We ran DFT (PBEsol) on monoclinic BeZnO2 [C2/m, no. 12] and found that its volume is 10.2 Å³/atom.